First-principles data

- β-Si3N4(0001) with 6.0 NH2 and 6.0 NH per nm², band of the C-H stretch of CH3 bonded to N (the highest in wavenumber of 4 such; one mode per cell) at the reacting site after the step N-H* + Hf(NEtMe)4 → N-Hf(NEtMe)3* + HNEtMe, 1.5 nm² cell: rev-vdW-DF2 (remark: such values missed their lab check in r2SCAN+rVV10; the product may have lower forms) harmonic vibrational frequency 3033 1/cm
- gaseous GaMe2(SiMe3), name: dimethyl(trimethylsilyl)gallium: ωB97M-V//ωB97X-D3(BJ) Ga 4p AO contribution to the excess-electron MO (optimized anion) 63 %, Ga 4s AO contribution to the excess-electron MO (optimized anion) 10 %, H 1s AO contribution to the excess-electron MO (optimized anion) 6 %, C 2p AO contribution to the excess-electron MO (optimized anion) 5 %, residual weight of the relaxed anion's extra-electron orbital after projecting out the occupied free-atom shells 8 %, r_rms (added-electron orbital, anion at its optimized geometry) 2.3 Å
- HBr adsorbate on bixbyite In2O3(111) bearing 3.4 bridging F per nm² from fluorination, coverage 0.56 per nm², reacted: split into Br (on In) and H (on O), 1 Br-H bond opened: rev-vdW-DF2//r²SCAN+rVV10 (remark: not checked against measurements; other products may be lower) reactive chemisorption energy, gas-phase reference (negative = exothermic) -1.74 eV
- the aqueous reaction Si(OH)3(N(CH3)2) + HF → CH3(NHCH3) + SiF(OH)3, undissociated molecules at 1 mol/L in pure water, no explicit solvent: r²SCAN-D4/SMD//B3LYP-D4 (remark: checked against only a few measurements; the continuum hydrates HF too weakly) ΔG at 25 °C -102.7 kJ mol⁻¹
- 3C-SiC (#216), K_C: DFT (r2SCAN) (remark: the spin is unsure) on-site magnetic moment of K in the 0 charge state, integrated over the PAW sphere 0.02 μ_B
- am-SiO2 with a surface concentration of 4.1 Si-CH3 moieties per nm², Cl atom (bonded to Ta; Cl-Ta 2.31 Å; one of 4 alike) of intact adsorbed TaCl5, adsorption density 0.69 nm⁻²: r²SCAN+rVV10 (remark: one small patch, and a learned potential made the glass) vertical offset Δz from the highest non-H atom of the pre-adsorption surface 0.5 Å
- gaseous BMeI, name: iodo(methyl)boron: PBE0-D3(BJ)//ωB97X-D3(BJ) (remark: not checked against measurements) ionisation energy (vertical) 7.76 eV, vertical electron affinity 0.28 eV, EA_adiab 0.84 eV, vertical detachment energy of the anion 1.63 eV
- isolated W atom on free-standing monolayer 1H-MoS2 with one ring bounded by three vacant S columns: rev-vdW-DF2 on r²SCAN+rVV10 geometries (remark: the same calculation in r2SCAN+rVV10 missed its lab check; a lower state that displaces an atom of the sheet isn't counted) E_ads at the most favorable site, referenced to the isolated atom, positive for binding 7.90 eV, most favourable site energy, adatom on the perfect sheet taken as zero -5.76 eV
- one nitrogen atom introduced into the amorphous Ti37Al27C36 structure, not ZPE-corrected, mean across cells: PBEsol on rescaled r²SCAN geometries (remark: not checked against measurements; for H in metallic glasses such barriers are mostly above the measured ones; a learned potential made the glass) energy barrier to permeation per permeating atom measured from gas-phase N2 -0.57 eV
- glassy phosphosilicate network of composition Si32P4O74 with 0.125 P atoms per Si, reaction P-O + NH3 → P-NH2 + H-O of one molecule with one P-O bond, lowest value found among bonds of this type: rev-vdW-DF2 on r²SCAN+rVV10 geometries (remark: the same calculation in r2SCAN+rVV10 missed its lab check on reaction energies; the glass is a bond-switching model) ΔE_rxn (vs. free molecule + empty glass, negative = favourable) -0.40 eV
- interstitial H in amorphous InGaZnO4 of low density (5.53 g/cm³), 168-atom sample no. 6: hybrid DFT (HSE06) (remark: a learned potential made the glass; the activation energy is too high, to judge by measurements) long-range migration barrier from the lowest-energy site, charge state +1 1.35 eV
- Mo2N (I41/amd), randomly placed Al atoms on Mo sites, 12.0 per 100 lattice sites, or 18% of the Mo sites: r²SCAN on PBEsol geometries (remark: the perfect host distorts too; even the perfect host changes shape in PBEsol, so it may not keep this structure) electronic density of states at the Fermi energy, N(E_F) 0.45 states/(eV atom)